When the point defect H(i)× in Sc2Te (space group No. 139) (supercell size: 30 atoms) is calculated with PBEsol, the D(E) averaged from about 0.4 eV below to about 0.4 eV above E_F is 0.871 states/eV per atom.
When Hf3W3C4Si2 (space group P3m1) is calculated with HSE06, the D(E) averaged from about 0.4 eV below to about 0.4 eV above E_F is 0.341 states/eV per atom, the Hill shear modulus is 106.1 GPa, the E_Hill is 276.9 GPa, the C11 is 318.2 GPa, the C12 is 153.1 GPa and the C13 is 215.3 GPa.
We ran r²SCAN on Ba4Mg4Al3Ga (space group No. 107) and found that its D(E) averaged from about 0.4 eV below to about 0.4 eV above E_F is 0.699 states/eV per atom and its mixing enthalpy with respect to P4/nmm BaMgGa and P4/nmm BaMgAl is 0.932 meV atom⁻¹.
We ran PBEsol on Ti2TaRu6Al3 (space group P-3m1) and found that its D(E) averaged from about 0.4 eV below to about 0.4 eV above E_F is 0.680 states/eV per atom.